crystal; space group; system; method; result
PtSnTe; Pca21; (010) surface, ending in Te over Pt; DFT-r2SCAN; γ_surf 0.51 J/m²
WC-type ruthenium monoboride; -; V_B migration, path: the easiest; r2SCAN on a learned potential's paths; Em 0.81 eV